First-principles data

At the r²SCAN level, Pt2Cu3Zn6 (No. 1) shows an average Bader charge of Pt of -0.92 e, an average Bader charge of Cu of 0.00 e and an average Bader charge of Zn of 0.31 e. According to r2SCAN+U, Ba3CoSb2O9 (P-3m1) has an average Bader charge of Ba of 1.59 e, an average Bader charge of Co of 1.46 e, an average Bader charge of Sb of 3.01 e and an average Bader charge of O of -1.36 e. According to r²SCAN, Li2U4W4O25 (C2/c) has an average Bader charge of Li of 0.92 e, an average Bader charge of U of 3.09 e, an average Bader charge of W of 3.09 e and an average Bader charge of O of -1.06 e. At the r²SCAN level, aluminum oxyfluoride (AlOF) (No. 62) shows an average Bader charge of Al of 2.60 e, an average Bader charge of O of -1.69 e and an average Bader charge of F of -0.91 e.